Computed values

compound, system, functional, remark, mean Br-Al ICOHP (added Br bonded to 2 Al) [eV], mean Br-Al bond order ICOBI (added Br bonded to 2 Al)
initially clean Al(111) after adsorption of 3.6 Br atoms per nm², 0.83 nm² cell, r²SCAN+rVV10, from a provisional projection, -2.94, 0.43